Relaxed structures from a DFT study of these cases:
- P on Si's site with added H near the interface of Si2N2O on Si(001)
- P on Si's site near the interface of Si2N2O on Si(001)

They can include metastable forms and reference structures, such as a clean host or a free molecule. Learned potentials proposed many of the starting structures, and made any amorphous part.

A periodic cell (H9N50O25PSi160, charge +1, net moment 1 μB), relaxed in r2SCAN:
245
Lattice="11.5491 0 0 0 11.5491 0 -0.0578 0.2343 28.0609" pbc="T T T"
O 7.357 7.472 0.102
N 11.325 0.24 0.172
N 3.5 3.333 0.367
Si 9.491 3.919 0.719
Si 6.538 11.486 0.67
Si 1.382 0.336 0.89
Si 5.101 3.702 0.921
Si 5.895 7.628 0.867
Si 1.367 7.77 0.913
Si 9.7 0.101 0.986
Si 10.482 7.805 0.99
Si 2.075 4.025 1.146
Si 1.902 9.809 2.038
Si 5.818 1.808 2.1
Si 9.627 5.869 2.08
Si 5.969 9.641 2.096
Si 9.529 2.063 2.247
Si 5.591 5.706 2.187
Si 9.761 9.671 2.246
Si 1.675 2.083 2.412
Si 1.93 5.981 2.366
Si 7.651 5.804 3.444
Si 3.905 9.748 3.373
Si 3.813 1.907 3.479
Si 7.629 1.979 3.586
Si 11.48 5.763 3.591
Si 7.793 9.606 3.565
Si 0.097 9.737 3.611
Si 11.362 2.029 3.739
Si 3.834 5.919 3.69
Si 3.843 3.868 4.862
Si 7.68 3.925 4.891
Si -0.006 7.75 4.906
Si 7.695 7.69 4.908
Si 3.877 7.886 4.91
Si 3.838 11.582 4.878
Si 7.707 11.568 4.904
Si 11.517 0.061 5.009
Si 11.485 3.934 5.042
Si 5.753 3.921 6.241
Si 5.767 11.591 6.248
Si 1.934 0.051 6.287
Si 1.938 3.876 6.261
Si 9.552 3.915 6.329
Si 9.62 7.723 6.29
Si 1.933 7.765 6.26
Si 5.782 7.784 6.292
Si 9.584 11.573 6.331
Si 1.933 1.977 7.639
Si 5.776 1.991 7.597
Si 1.951 5.807 7.6
Si 5.751 5.823 7.629
Si 1.909 9.674 7.643
Si 9.594 1.974 7.658
Si 9.603 5.813 7.686
Si 9.594 9.645 7.674
Si 5.779 9.702 7.654
Si -0.005 1.975 8.987
Si 3.861 1.997 8.975
Si 7.671 1.982 9.004
Si 0.029 5.771 8.978
Si 3.836 5.797 8.998
Si 7.665 5.805 9.021
Si -0.004 9.664 9.013
Si 3.842 9.678 9.001
Si 7.678 9.675 9.041
Si 3.861 0.09 10.332
Si 0.009 7.693 10.313
Si 3.834 7.724 10.327
Si 0.014 3.864 10.396
Si 3.836 3.88 10.392
Si 7.686 3.874 10.409
Si 7.649 7.724 10.363
Si 0.006 11.619 10.355
Si 7.708 11.627 10.373
Si 9.622 7.705 11.634
Si 1.951 0.116 11.703
Si 1.92 7.731 11.68
Si 5.718 7.659 11.716
Si 5.77 11.578 11.704
Si 9.644 11.636 11.723
Si 1.93 3.873 11.806
Si 5.745 3.851 11.772
Si 9.635 3.878 11.765
Si 9.638 9.637 12.939
Si 1.912 9.705 12.948
Si 5.718 9.615 12.978
Si 5.825 1.911 13.134
Si 5.72 5.749 13.149
Si 1.896 5.847 13.103
Si 9.567 5.843 13.063
Si 1.964 1.951 13.237
Si 9.717 1.969 13.174
Si 7.687 9.515 14.203
Si 3.786 9.623 14.317
Si 0.007 9.829 14.274
Si 11.482 6.002 14.397
P 3.958 1.851 14.519
Si 7.779 1.915 14.528
Si 3.777 5.713 14.532
Si 7.668 5.755 14.479
Si 0.045 2.043 14.717
Si 7.682 11.346 15.584
Si 3.76 7.746 15.747
Si 7.604 7.731 15.739
Si -0.028 8.016 15.675
Si 7.822 3.873 15.909
Si 0.014 4.211 15.86
Si 3.829 11.404 15.852
Si 11.443 11.497 15.941
Si 3.787 3.78 16.043
H 2.779 2.8 16.603
Si 9.554 8.219 16.925
Si 5.869 10.692 16.889
Si 1.835 7.933 17.106
Si 5.647 8.166 17.055
Si 5.891 3.61 17.226
Si 9.369 11.123 17.177
Si 9.744 4.418 17.348
Si 1.822 11.168 17.256
Si 1.746 4.788 17.409
O 9.281 1.015 17.999
N 1.922 9.513 17.983
N 1.626 6.41 18.088
N 9.092 9.594 18.053
N 6.091 2.175 18.271
H 10.108 3.341 18.293
O 5.316 7.274 18.428
O 1.495 3.599 18.53
Si 9.764 6.597 18.501
N 1.93 0.722 18.59
N 6.263 4.68 18.599
Si 6.16 0.485 18.738
N 8.243 7.167 19.1
Si 1.725 2.265 19.426
Si 5.489 5.982 19.419
Si 8.85 1.471 19.488
Si 6.632 3.268 19.507
Si 8.281 8.865 19.487
N 4.844 11.231 19.603
Si 3.311 0.387 19.715
N 10.986 7.075 19.696
Si 1.643 9.509 19.695
Si 1.084 6.624 19.755
N 7.506 0.48 19.878
H 7.891 6.693 19.928
O 6.791 9.402 19.913
N 3.372 2.095 19.957
N 8.235 3.032 19.959
N 4.09 5.163 20
O 0.054 9.69 20.002
O 10.13 1.191 20.44
N 2.086 7.97 20.369
N 2.494 10.688 20.608
Si 4.112 3.446 20.675
Si 10.822 8.457 20.738
O 5.705 3.145 20.846
N 1.327 5.355 20.812
O 6.261 6.482 20.823
Si 5.5 10.027 20.754
N 0.804 2.523 20.94
N 9.201 8.827 20.95
Si 2.992 5.503 21.258
N 4.719 8.604 21.43
Si 7.492 0.353 21.599
Si 10.842 2.093 21.594
Si 8.426 3.289 21.681
O 10.038 3.521 21.777
Si 1.332 3.931 21.804
Si 3.071 8.164 21.831
N 3.049 3.907 21.884
N 6.02 11.155 21.985
H 7.684 4.464 22.112
Si 5.899 7.461 22.106
O -0.035 8.267 22.197
Si 2.413 10.818 22.289
N 8.709 11.001 22.351
N 8.034 1.793 22.485
N 3.046 6.613 22.53
Si 8.666 9.318 22.501
O 3.608 0.23 22.697
N 7.15 8.498 22.746
O 1.062 11.447 22.856
N 2.602 9.303 23.003
Si 5.125 0.353 23.215
N 10.745 1.452 23.217
Si 9.131 0.743 23.419
N 5.166 2.065 23.383
H 6.048 2.556 23.449
N 0.799 4.28 23.447
N 5.376 6.396 23.461
H 6.76 8.827 23.631
Si 11.091 8.107 23.76
Si 0.804 1.113 23.9
O 7.941 6.08 23.853
N 10.533 6.524 23.931
N 9.713 9.142 23.931
N 2.194 2.148 23.963
Si 3.771 5.994 24.002
Si 3.87 2.627 24.308
N 3.49 4.336 24.449
Si 11.313 5.127 24.431
Si 6.524 5.981 24.609
Si 1.885 3.699 24.681
Si 2.195 9.395 24.661
Si 9.204 5.967 24.812
N 5.391 11.374 24.808
N 0.878 8.247 24.852
N 8.51 11.59 24.911
N 9.867 4.377 25.013
H 1.784 10.732 24.969
H 5.223 10.423 25.108
O 6.55 4.482 25.223
Si 9.19 10.057 25.294
N 3.207 6.811 25.412
O 0.557 0.741 25.459
O 6.429 7.13 25.768
O 3.454 9.322 25.754
N 0.671 5.553 25.877
Si 1.51 7.007 25.878
N 4.121 2.088 25.972
Si 5.408 0.982 26.073
O 8.061 9.216 26.123
N 6.851 1.968 26.15
O 8.913 6.71 26.229
N 9.785 1.76 26.329
N 1.628 3.257 26.344
O 10.404 10.511 26.287
Si 8.249 1.001 26.377
Si 9.754 3.456 26.443
Si 10.969 0.498 26.549
Si 6.867 3.637 26.6
Si 7.693 7.721 26.603
Si 3.551 7.963 26.659
Si 2.936 2.441 27.149
Si 0.793 4.438 27.264
N 8.362 3.901 27.366
N 1.988 7.687 27.397
O 5.445 11.655 27.456
O 5.77 4.25 27.576
H 10.027 8.177 27.636
N 10.781 4.003 27.694
O 4.716 8.029 27.739
O 2.403 1.017 27.785
N 8.139 0.296 28.007

A periodic cell (H9N50O25PSi160, charge +2), relaxed in r2SCAN:
245
Lattice="11.5491 0 0 0 11.5491 0 -0.0578 0.2343 28.0609" pbc="T T T"
O 7.364 7.47 0.112
N 11.322 0.234 0.177
N 3.496 3.334 0.365
Si 9.486 3.913 0.709
Si 6.538 11.48 0.669
Si 1.377 0.334 0.895
Si 5.097 3.699 0.915
Si 5.897 7.627 0.864
Si 1.362 7.769 0.905
Si 9.697 0.099 0.985
Si 10.474 7.809 0.984
Si 2.069 4.025 1.14
Si 1.892 9.807 2.037
Si 5.807 1.806 2.097
Si 9.615 5.873 2.069
Si 5.958 9.641 2.096
Si 9.518 2.067 2.244
Si 5.581 5.707 2.18
Si 9.752 9.672 2.246
Si 1.664 2.09 2.411
Si 1.913 5.983 2.363
Si 7.637 5.812 3.433
Si 3.893 9.756 3.367
Si 3.801 1.914 3.473
Si 7.615 1.987 3.579
Si 11.461 5.776 3.589
Si 7.781 9.617 3.56
Si 0.085 9.745 3.61
Si 11.349 2.042 3.735
Si 3.822 5.927 3.68
Si 3.82 0.043 4.871
Si 3.825 3.878 4.853
Si 7.658 3.936 4.88
Si 7.666 7.699 4.9
Si 11.52 7.763 4.91
Si 3.857 7.896 4.9
Si 7.686 11.579 4.897
Si 11.499 0.075 5.001
Si 11.464 3.949 5.038
Si 5.746 0.06 6.241
Si 5.732 3.938 6.234
Si 1.915 0.069 6.276
Si 1.919 3.896 6.251
Si 9.525 3.935 6.319
Si 9.583 7.746 6.281
Si 1.917 7.785 6.254
Si 5.755 7.802 6.288
Si 9.563 11.592 6.318
Si 1.909 1.996 7.625
Si 5.751 2.009 7.589
Si 9.554 1.993 7.643
Si 1.931 5.828 7.59
Si 5.72 5.84 7.623
Si 1.888 9.697 7.635
Si 5.747 9.725 7.649
Si 9.555 5.836 7.672
Si 9.546 9.674 7.666
Si -0.009 5.821 8.94
Si 3.833 2.024 8.965
Si 7.637 2.007 9.005
Si 11.511 2 8.957
Si 3.809 5.823 9.001
Si 7.625 5.831 9.023
Si 3.816 9.711 9.004
Si 7.634 9.72 9.047
Si 11.508 9.666 8.979
Si 3.824 0.135 10.337
Si 11.474 3.913 10.328
Si -0.005 7.72 10.31
Si 3.82 7.756 10.323
Si 7.637 7.763 10.348
Si 11.462 11.625 10.294
Si 7.63 0.123 10.401
Si 3.801 3.896 10.39
Si 7.627 3.894 10.411
Si 1.862 0.103 11.636
Si 9.606 7.729 11.622
Si 9.586 3.911 11.748
Si 1.84 3.965 11.734
Si 5.716 7.721 11.695
Si 1.913 7.763 11.681
Si 9.589 11.64 11.712
Si 5.693 0.108 11.778
Si 5.693 3.894 11.806
Si 1.445 2.004 12.938
Si 9.623 9.648 12.942
Si 1.892 9.739 12.959
Si 5.711 9.66 12.986
Si 9.645 1.984 13.134
Si 5.757 5.826 13.12
Si 1.904 5.883 13.117
Si 9.57 5.868 13.052
Si 5.803 2.001 13.259
H 2.91 1.981 14.109
Si 7.678 9.535 14.211
Si 3.787 9.705 14.318
Si -0.008 9.824 14.281
Si 11.482 6.01 14.388
Si 3.854 5.805 14.49
Si 7.687 5.78 14.475
Si 7.779 1.936 14.573
Si 11.469 2.047 14.735
P 4.113 1.972 14.965
Si 7.697 11.354 15.603
Si 7.614 7.746 15.743
Si 3.78 7.812 15.739
Si -0.021 8.004 15.679
Si 7.865 3.903 15.918
Si 0.009 4.219 15.853
Si 11.446 11.481 15.946
Si 3.866 11.376 15.981
Si 3.885 4.067 16.157
Si 9.565 8.219 16.928
Si 5.92 10.674 16.946
Si 1.855 7.876 17.093
Si 5.671 8.162 17.079
Si 9.384 11.117 17.198
Si 5.972 3.68 17.27
Si 1.823 11.126 17.289
Si 9.763 4.423 17.352
Si 1.789 4.652 17.355
O 9.304 1.008 18.015
N 1.695 6.309 18.033
N 1.917 9.463 17.978
N 9.113 9.588 18.063
N 6.119 2.2 18.277
H 10.111 3.332 18.283
O 5.332 7.25 18.432
O 1.492 3.501 18.489
Si 9.787 6.585 18.491
N 1.939 0.675 18.613
N 6.353 4.7 18.654
Si 6.183 0.504 18.763
N 8.271 7.155 19.1
Si 1.738 2.215 19.445
Si 8.879 1.459 19.51
Si 6.676 3.264 19.541
Si 5.526 5.977 19.452
Si 8.31 8.848 19.502
N 4.873 11.218 19.612
Si 3.332 0.351 19.73
Si 1.131 6.562 19.707
N 11.036 7.048 19.657
Si 1.665 9.462 19.696
N 7.524 0.482 19.893
H 7.925 6.675 19.927
O 6.823 9.391 19.925
N 3.392 2.062 19.958
N 8.276 3.019 19.985
N 4.13 5.132 20.003
O 0.082 9.655 20.014
N 2.121 7.918 20.341
O 10.159 1.164 20.452
N 2.523 10.637 20.607
Si 4.138 3.41 20.682
Si 10.857 8.41 20.737
N 1.36 5.307 20.783
O 6.293 6.483 20.846
Si 5.528 10.011 20.767
N 0.828 2.489 20.95
O 5.73 3.114 20.861
N 9.237 8.787 20.958
Si 3.018 5.471 21.254
N 4.74 8.589 21.436
Si 7.513 0.34 21.615
Si 10.868 2.062 21.611
Si 8.462 3.271 21.709
O 10.074 3.496 21.797
Si 1.356 3.902 21.804
Si 3.09 8.133 21.821
N 3.074 3.877 21.886
N 6.042 11.141 21.996
H 7.718 4.447 22.136
Si 5.92 7.455 22.13
O -0.005 8.211 22.194
Si 2.43 10.785 22.287
N 8.736 10.981 22.347
N 8.059 1.775 22.503
N 3.063 6.583 22.522
Si 8.695 9.298 22.503
O 3.624 0.202 22.684
N 7.171 8.494 22.756
O 1.082 11.427 22.848
N 2.611 9.268 22.994
Si 5.135 0.333 23.222
N 10.767 1.423 23.231
Si 9.155 0.716 23.428
N 5.178 2.043 23.391
N 0.816 4.263 23.441
H 6.06 2.533 23.46
N 5.386 6.39 23.474
H 6.779 8.851 23.63
Si 11.109 8.078 23.758
Si 0.827 1.082 23.908
O 7.948 6.068 23.866
N 10.538 6.501 23.932
N 9.742 9.125 23.929
N 2.208 2.126 23.966
Si 3.781 5.976 24.005
Si 3.882 2.611 24.314
Si 11.32 5.103 24.423
N 3.5 4.318 24.451
Si 6.531 5.963 24.621
Si 1.894 3.68 24.681
Si 2.205 9.367 24.653
Si 9.214 5.947 24.821
N 5.389 11.351 24.814
N 0.889 8.224 24.851
N 8.52 11.561 24.912
N 9.874 4.353 25.01
H 1.8 10.708 24.95
H 5.204 10.403 25.117
O 6.55 4.456 25.218
Si 9.208 10.031 25.296
N 3.213 6.79 25.415
O 0.575 0.712 25.468
O 3.463 9.302 25.748
O 6.437 7.099 25.791
N 0.673 5.535 25.873
Si 1.516 6.986 25.88
N 4.127 2.075 25.98
Si 5.409 0.963 26.076
N 6.855 1.945 26.147
O 8.076 9.188 26.118
O 8.925 6.684 26.242
N 9.79 1.738 26.323
N 1.628 3.239 26.343
O 10.414 10.49 26.296
Si 8.253 0.979 26.371
Si 9.758 3.434 26.439
Si 10.976 0.479 26.55
Si 6.869 3.615 26.594
Si 7.705 7.699 26.611
Si 3.556 7.948 26.657
Si 2.938 2.431 27.151
Si 0.791 4.423 27.258
N 8.363 3.881 27.358
N 1.993 7.673 27.397
O 5.443 11.64 27.46
O 5.776 4.234 27.574
H 10.017 8.188 27.634
N 10.781 3.986 27.694
O 4.721 8.025 27.738
O 2.406 1.012 27.799
N 8.139 0.285 28.009

A periodic cell (H9N50O25PSi160, charge +2), relaxed in r2SCAN:
245
Lattice="11.5491 0 0 0 11.5491 0 -0.0578 0.2343 28.0609" pbc="T T T"
O 7.361 7.471 0.109
N 11.324 0.241 0.177
N 3.497 3.332 0.371
Si 9.49 3.917 0.711
Si 6.541 11.483 0.665
Si 1.381 0.336 0.888
Si 5.098 3.697 0.92
Si 5.897 7.626 0.863
Si 1.368 7.771 0.909
Si 9.701 0.099 0.982
Si 10.481 7.807 0.989
Si 2.072 4.027 1.14
Si 1.901 9.806 2.045
Si 5.815 1.805 2.107
Si 9.627 5.869 2.079
Si 5.967 9.639 2.096
Si 5.595 5.704 2.188
Si 9.76 9.669 2.25
Si 9.529 2.067 2.251
Si 1.681 2.088 2.417
Si 1.929 5.982 2.366
Si 7.653 5.797 3.44
Si 3.906 9.745 3.371
Si 3.815 1.897 3.481
Si 7.63 1.97 3.586
Si 11.479 5.76 3.587
Si 7.791 9.603 3.563
Si 0.096 9.733 3.613
Si 11.366 2.019 3.737
Si 3.836 5.911 3.686
Si 3.84 3.866 4.866
Si 7.679 3.923 4.892
Si -0.004 7.744 4.909
Si 7.696 7.683 4.905
Si 3.877 7.88 4.909
Si 3.839 11.577 4.883
Si 7.706 11.562 4.907
Si 11.518 0.056 5.015
Si 11.489 3.935 5.042
Si 5.754 3.909 6.241
Si 1.939 3.865 6.263
Si 9.554 3.898 6.323
Si 9.618 7.702 6.285
Si 1.935 7.752 6.258
Si 5.782 7.771 6.286
Si 1.938 11.592 6.289
Si 5.769 11.584 6.25
Si 9.585 11.563 6.331
Si 1.931 1.968 7.642
Si 5.774 1.984 7.599
Si 1.949 5.801 7.606
Si 5.751 5.816 7.63
Si 1.91 9.664 7.641
Si 5.779 9.692 7.647
Si 9.593 1.963 7.659
Si 9.606 5.798 7.686
Si 9.596 9.63 7.662
Si -0.005 1.96 8.986
Si 3.862 1.987 8.973
Si 7.671 1.968 9.002
Si 0.029 5.745 8.98
Si 3.837 5.78 9.001
Si 7.665 5.773 9.021
Si -0.007 9.634 8.999
Si 7.682 9.649 9.025
Si 3.845 9.658 8.993
Si 0.011 7.676 10.308
Si 3.839 7.717 10.328
Si -0.015 11.592 10.332
Si 3.855 11.626 10.319
Si 0.015 3.845 10.403
Si 3.833 3.868 10.396
Si 7.68 3.851 10.419
Si 7.663 7.707 10.35
Si 7.717 11.603 10.354
Si 9.63 7.683 11.633
Si 5.739 7.627 11.702
Si 1.922 7.692 11.677
Si 5.777 11.537 11.667
Si 1.929 11.619 11.66
Si 9.641 11.617 11.72
Si 1.933 3.845 11.813
Si 5.735 3.823 11.784
Si 9.634 3.859 11.768
Si 9.639 9.618 12.934
Si 1.904 9.681 12.932
Si 5.729 9.596 12.964
Si 5.798 1.861 13.128
Si 5.742 5.74 13.146
Si 1.911 5.82 13.117
Si 9.579 5.825 13.065
Si 1.932 1.892 13.205
Si 9.699 1.953 13.179
Si 7.695 9.495 14.208
P 3.899 1.555 14.349
Si 3.788 9.567 14.282
Si 0.009 9.812 14.275
Si 11.495 5.977 14.404
Si 7.756 1.897 14.535
Si 7.685 5.743 14.48
Si 3.82 5.753 14.523
Si 0.034 2.03 14.716
Si 7.677 11.332 15.583
Si 7.603 7.717 15.748
Si 3.763 7.754 15.739
Si -0.029 7.996 15.671
Si 3.818 11.337 15.818
Si 7.812 3.865 15.915
Si 0.037 4.202 15.883
Si 11.436 11.487 15.932
H 3.16 2.91 16.028
Si 3.758 4.242 16.344
Si 9.559 8.21 16.93
Si 5.865 10.695 16.888
Si 1.834 7.916 17.113
Si 5.646 8.166 17.065
Si 9.371 11.112 17.183
Si 5.901 3.698 17.273
Si 9.743 4.408 17.34
Si 1.813 11.147 17.253
Si 1.763 4.78 17.444
O 9.287 1.004 18.001
N 1.913 9.5 17.982
N 1.612 6.413 18.097
N 9.095 9.586 18.053
N 6.08 2.216 18.277
H 10.093 3.332 18.29
O 5.315 7.273 18.435
O 1.47 3.571 18.532
Si 9.761 6.586 18.509
N 1.947 0.713 18.572
Si 6.151 0.518 18.735
N 6.335 4.718 18.653
N 8.242 7.166 19.101
Si 1.727 2.251 19.429
Si 5.508 5.996 19.448
Si 8.859 1.466 19.492
Si 6.653 3.28 19.531
Si 8.28 8.86 19.492
N 4.847 11.232 19.592
Si 3.314 0.381 19.711
N 10.976 7.065 19.709
Si 1.637 9.503 19.698
Si 1.077 6.621 19.761
N 7.5 0.489 19.872
H 7.893 6.691 19.929
O 6.792 9.404 19.908
N 3.375 2.087 19.957
N 8.254 3.025 19.971
N 4.108 5.16 20.006
O 0.048 9.683 19.999
O 10.137 1.178 20.443
N 2.082 7.968 20.372
N 2.49 10.687 20.604
Si 4.12 3.437 20.678
Si 10.816 8.453 20.743
Si 5.502 10.031 20.75
N 1.334 5.346 20.807
O 6.271 6.503 20.847
N 0.813 2.507 20.947
O 5.713 3.14 20.86
N 9.196 8.824 20.957
Si 2.998 5.497 21.257
N 4.717 8.613 21.432
Si 7.492 0.358 21.597
Si 10.85 2.08 21.598
Si 8.443 3.288 21.689
O 10.055 3.513 21.784
Si 1.336 3.923 21.802
Si 3.07 8.162 21.831
N 3.054 3.901 21.884
N 6.02 11.161 21.98
H 7.703 4.468 22.115
Si 5.897 7.478 22.124
O -0.034 8.271 22.2
Si 2.414 10.816 22.287
N 8.708 11.003 22.349
N 8.038 1.795 22.49
N 3.048 6.61 22.529
Si 8.664 9.322 22.506
O 3.609 0.228 22.694
N 7.143 8.516 22.762
O 1.064 11.442 22.859
N 2.601 9.301 23.003
Si 5.125 0.351 23.214
N 10.748 1.445 23.223
Si 9.133 0.741 23.419
N 5.171 2.061 23.389
H 6.051 2.557 23.435
N 0.802 4.279 23.446
N 5.373 6.407 23.473
H 6.745 8.874 23.631
Si 11.092 8.109 23.761
Si 0.808 1.108 23.902
O 7.939 6.087 23.859
N 10.534 6.525 23.931
N 9.714 9.144 23.935
N 2.198 2.143 23.966
Si 3.77 5.994 24.002
Si 3.873 2.627 24.306
N 3.492 4.334 24.45
Si 11.313 5.127 24.426
Si 6.523 5.987 24.615
Si 1.888 3.696 24.676
Si 2.197 9.396 24.66
Si 9.205 5.97 24.813
N 5.39 11.369 24.808
N 0.877 8.251 24.855
N 8.512 11.587 24.914
N 9.866 4.378 25.012
H 1.794 10.735 24.973
H 5.206 10.421 25.109
O 6.549 4.484 25.226
Si 9.192 10.055 25.298
N 3.202 6.806 25.416
O 0.562 0.741 25.465
O 6.429 7.128 25.782
O 3.457 9.319 25.755
N 0.663 5.558 25.88
Si 1.506 7.009 25.878
N 4.123 2.088 25.974
Si 5.409 0.98 26.069
O 8.066 9.217 26.135
N 6.853 1.966 26.153
O 8.917 6.71 26.234
N 9.785 1.76 26.334
N 1.629 3.259 26.343
O 10.404 10.512 26.297
Si 8.25 1 26.371
Si 9.754 3.457 26.439
Si 10.969 0.499 26.547
Si 6.867 3.636 26.597
Si 7.697 7.72 26.607
Si 3.551 7.96 26.657
Si 2.935 2.442 27.143
Si 0.79 4.441 27.257
N 8.362 3.9 27.366
N 1.987 7.688 27.399
O 5.445 11.657 27.457
O 5.772 4.243 27.581
H 10.027 8.178 27.637
N 10.782 3.999 27.696
O 4.712 8.024 27.745
O 2.403 1.021 27.791
N 8.141 0.297 28.012

A periodic cell (H9N50O25PSi160, charge +2), relaxed in r2SCAN:
245
Lattice="11.5491 0 0 0 11.5491 0 -0.0578 0.2343 28.0609" pbc="T T T"
O 7.358 7.457 0.107
N 11.324 0.233 0.177
N 3.5 3.331 0.368
Si 9.488 3.914 0.717
Si 6.538 11.479 0.674
Si 1.382 0.33 0.895
Si 5.102 3.7 0.92
Si 5.896 7.622 0.869
Si 1.367 7.766 0.912
Si 9.7 0.097 0.991
Si 10.481 7.803 0.988
Si 2.075 4.023 1.147
Si 1.902 9.804 2.038
Si 5.817 1.806 2.098
Si 9.624 5.869 2.077
Si 5.969 9.636 2.097
Si 9.528 2.063 2.247
Si 5.59 5.703 2.188
Si 9.76 9.668 2.248
Si 1.674 2.083 2.412
Si 1.926 5.98 2.368
Si 7.65 5.806 3.443
Si 3.904 9.749 3.37
Si 3.813 1.91 3.474
Si 7.627 1.982 3.583
Si 11.476 5.767 3.592
Si 7.793 9.608 3.565
Si 0.097 9.738 3.611
Si 11.361 2.035 3.736
Si 3.832 5.921 3.689
Si 3.841 3.871 4.858
Si 7.679 3.928 4.888
Si 7.692 7.693 4.908
Si -0.01 7.755 4.909
Si 3.875 7.89 4.907
Si 3.837 11.587 4.871
Si 7.706 11.572 4.899
Si 11.517 0.067 5.001
Si 11.482 3.938 5.041
Si 5.751 3.928 6.236
Si 5.765 11.6 6.24
Si 1.934 0.061 6.278
Si 1.937 3.883 6.257
Si 9.549 3.922 6.327
Si 9.614 7.734 6.293
Si 1.932 7.774 6.258
Si 5.779 7.792 6.289
Si 9.586 11.584 6.321
Si 1.931 1.984 7.633
Si 5.773 1.999 7.59
Si 1.949 5.814 7.594
Si 5.747 5.83 7.623
Si 1.908 9.688 7.636
Si 5.775 9.715 7.646
Si 9.591 1.981 7.653
Si 9.598 5.82 7.683
Si 9.591 9.666 7.67
Si -0.006 1.983 8.979
Si 3.859 2.007 8.97
Si 7.666 1.992 8.997
Si 0.028 5.783 8.97
Si 3.833 5.81 8.992
Si 7.659 5.818 9.016
Si -0.003 9.678 9.004
Si 3.84 9.697 8.995
Si 7.672 9.707 9.033
Si 3.852 0.108 10.335
Si 0.015 7.708 10.3
Si 3.838 7.742 10.312
Si 7.663 7.753 10.335
Si -0.002 11.631 10.349
Si 7.686 0.104 10.386
Si 0.007 3.874 10.384
Si 3.832 3.891 10.384
Si 7.68 3.881 10.4
Si 9.627 7.723 11.615
Si 1.941 0.124 11.703
Si 1.927 7.748 11.666
Si 5.741 7.715 11.675
Si 5.742 11.617 11.735
Si 9.634 11.637 11.712
Si 1.922 3.888 11.791
Si 5.737 3.876 11.768
Si 9.63 3.886 11.752
Si 9.634 9.642 12.934
Si 1.909 9.714 12.949
Si 9.582 5.858 13.037
Si 5.717 9.64 12.985
Si 5.782 5.814 13.082
Si 1.913 5.86 13.082
Si 1.904 1.972 13.227
Si 5.793 1.963 13.181
Si 9.686 1.969 13.151
Si 7.687 9.525 14.203
Si 3.78 9.646 14.319
Si 0.002 9.826 14.269
Si 3.861 5.816 14.433
Si 11.497 6.023 14.37
Si 7.77 1.913 14.533
Si 7.695 5.781 14.461
P 3.857 1.866 14.595
Si -0.001 2.006 14.702
Si 7.68 11.348 15.593
Si 7.608 7.741 15.739
Si 11.511 8.011 15.671
Si 4.115 3.867 15.793
Si 11.484 4.194 15.788
Si 3.771 7.769 15.76
Si 7.889 3.886 15.876
Si 3.813 11.383 15.91
Si 11.43 11.476 15.948
H 2.938 4.056 16.817
Si 9.552 8.22 16.932
Si 5.877 10.686 16.906
Si 1.821 7.897 17.091
Si 5.659 8.163 17.07
Si 6.023 3.61 17.221
Si 9.363 11.122 17.19
Si 1.798 11.13 17.274
Si 9.736 4.432 17.357
Si 1.437 4.726 17.464
O 9.288 1.013 18.011
N 1.904 9.468 17.981
N 1.597 6.332 18.074
N 9.092 9.592 18.06
N 6.121 2.171 18.257
H 10.104 3.327 18.264
O 5.318 7.253 18.425
O 1.385 3.503 18.521
Si 9.764 6.603 18.51
N 1.907 0.678 18.606
N 6.289 4.672 18.604
Si 6.171 0.478 18.748
N 8.243 7.163 19.105
Si 5.494 5.967 19.425
Si 8.856 1.461 19.505
Si 1.69 2.202 19.461
Si 6.642 3.253 19.52
Si 8.283 8.861 19.498
N 4.851 11.225 19.606
Si 3.311 0.359 19.718
N 10.993 7.062 19.698
Si 1.643 9.478 19.699
Si 1.084 6.595 19.775
N 7.509 0.473 19.887
N 3.356 2.076 19.933
H 7.89 6.689 19.933
O 6.792 9.395 19.913
N 8.244 3.024 19.97
N 4.093 5.135 19.987
O 0.058 9.67 20.007
O 10.137 1.177 20.449
N 2.094 7.935 20.358
N 2.504 10.652 20.606
Si 4.107 3.417 20.665
O 5.697 3.109 20.837
N 1.333 5.312 20.804
O 6.263 6.464 20.825
Si 10.823 8.445 20.751
Si 5.503 10.014 20.765
N 0.806 2.487 20.97
N 9.204 8.815 20.957
Si 3 5.474 21.256
N 4.723 8.585 21.426
Si 7.493 0.34 21.612
Si 10.836 2.069 21.62
Si 8.431 3.277 21.699
O 10.042 3.505 21.789
Si 1.341 3.9 21.825
Si 3.078 8.141 21.832
N 3.058 3.879 21.882
N 6.02 11.143 21.99
H 7.68 4.451 22.121
Si 5.902 7.443 22.114
O -0.029 8.249 22.202
Si 2.415 10.797 22.29
N 8.711 10.987 22.357
N 8.038 1.779 22.493
N 3.05 6.588 22.523
Si 8.667 9.304 22.512
O 3.609 0.218 22.677
N 7.15 8.484 22.747
O 1.064 11.434 22.849
N 2.605 9.28 22.999
Si 5.12 0.342 23.22
N 10.743 1.429 23.235
Si 9.129 0.724 23.435
N 5.163 2.053 23.382
H 6.047 2.537 23.475
N 0.802 4.264 23.451
N 5.377 6.382 23.463
H 6.765 8.802 23.64
Si 11.092 8.093 23.768
Si 0.809 1.091 23.91
O 7.941 6.067 23.854
N 10.534 6.51 23.931
N 9.715 9.129 23.936
N 2.193 2.134 23.966
Si 3.772 5.978 24.006
Si 3.869 2.614 24.315
N 3.488 4.322 24.449
Si 11.313 5.114 24.433
Si 6.525 5.965 24.613
Si 1.883 3.686 24.693
Si 2.199 9.377 24.662
Si 9.204 5.952 24.815
N 5.381 11.362 24.81
N 0.88 8.235 24.855
N 8.503 11.572 24.919
N 9.867 4.362 25.012
H 1.798 10.721 24.952
H 5.223 10.409 25.11
O 6.549 4.463 25.219
Si 9.189 10.042 25.304
N 3.208 6.801 25.41
O 0.564 0.717 25.467
O 6.429 7.112 25.772
O 3.457 9.309 25.754
N 0.676 5.537 25.874
Si 1.512 6.994 25.882
N 4.122 2.078 25.977
Si 5.407 0.969 26.079
O 8.058 9.198 26.126
N 6.85 1.954 26.151
O 8.914 6.694 26.231
N 9.786 1.746 26.325
O 10.403 10.498 26.293
Si 8.248 0.989 26.383
N 1.626 3.24 26.351
Si 9.754 3.442 26.444
Si 10.97 0.485 26.555
Si 6.866 3.624 26.6
Si 7.692 7.704 26.608
Si 3.553 7.952 26.66
Si 2.937 2.431 27.156
Si 0.792 4.427 27.268
N 8.361 3.888 27.364
N 1.992 7.674 27.398
O 5.446 11.641 27.459
O 5.771 4.246 27.574
H 10.025 8.176 27.636
N 10.779 3.994 27.694
O 4.72 8.022 27.738
O 2.408 1.008 27.793
N 8.139 0.289 28.013
